Crystal  Symmetry  Case  observed  Theory  Calculated band gap E_g [eV]
Mo₄W₃Ta  Pmmm  (100) in-plane biaxial strain of +1.5%, no out-of-plane cell relaxation  -  HISS  0.0
W2TaSi6  Fmmm  -  -  optB88-vdW  0.0
In₅N₄P  R3m  -0.75% strain applied along the [0001] axis  -  r2SCAN+D4  0.0
YInS2  R-3m  -  -  HSE03  1.4
Au₂RbCsTe₂Se₄  C2  -  -  SCAN  1.3
Ag₂TeI₄  I4/m  biaxial ε_∥ = -0.8%, (100) plane  -  HSE06  2.4
Al₈CuRuW₂  P312  -  -  LDA  0.0
Hg₂Be₂STe₃  Pmm2  biaxial ε_∥ = -1%, (001) plane  -  evGW0@r2SCAN  1.1
Li2MgCdP2  P-4m2  -  -  revPBE0  2.8
LaKCs₂I₆  Fm-3m  -  -  PBE0  5.2
Sc₂LaN  R-3m  -  -  MS-PBEl  0.0
zinc-blende SiGe  F-43m  biaxial ε_∥ = +2%, (110) plane  Si0.5Ge0.5 (alloy, amorphous): optical gap 1.43 eV (film, hydrogenated a-Si,Ge:H, about 50 at.% Ge, magnetron sputtered, Tauc plot)  HSE06  1.0
HgCdTe₂  Pmn2₁  -  -  PBEsol  0.0
V2CuS4  Imm2  -  V2CuS4 (spinel, Fd-3m): band gap 0 eV (a metal, no gap)  r2SCAN+D3(BJ)-ATM  0.0
NiCo₃GeSi₃  R3  -  -  PBEsol+DMFT  0.0
4H-SiC  P6₃mc  under 15 GPa pressure  SiC (4H, P63mc) at ambient pressure: band gap 3.25 eV (298 K)  QSGW  3.5
SrHOI  P6₃mc  biaxial ε_∥ = -2%, (0001) plane  -  HSE06  4.5
zinc-blende ZnS  F-43m  biaxial ε_∥ = +2%, (110) plane  unstrained ZnS (sphalerite, F-43m): band gap 3.6 eV (at Γ)  evGW0@r2SCAN  3.5
rhombohedral GeTe  -  strained +0.75% in shear between [0001] and [1-100]  unstrained GeTe (R3m): optical gap 0.5 eV  HSE06  0.7
CSe₂  C2/c  -  -  M06-SX  2.9
ZnPt₄Ag₃  I4/mmm  -  -  optPBE-vdW  0.0
Hf₄N₄AtBr₃  Fmm2  -  -  DD-PBE0  3.4
SnAl₂ZnN₄  Pm  -  -  LDA  1.0
LaKTe₂  R-3m  -  -  HSEsol  2.1